Simulation summary

formula  case  theory  remark  share of O in the valence band edge  share of Ti in the conduction band edge
Ba-doped SrTiO3 perovskite (1 Ba replacing Sr per 4 f.u.)  stress-free, space group Pm  r2SCAN+rVV10  not checked against measurements; a lower form of the perovskite cell exists  0.99  0.93